Calculated properties

Q: What does HSE06 give for NaH2PO2 in C2/m?
A: The theoretical band gap is 6.7 eV.

Q: What does HSE06 give for AuYbSb in P63mc?
A: The theoretical band gap is 0.0 eV.

Task: estimate the HSE06 result for Y6Sr2BaO12 in P-6.
Answer: theoretical band gap 4.4 eV

Task: estimate the r²SCAN+rVV10 result for Pu3K3GeS8 in R-3m.
Answer: theoretical band gap 0.1 eV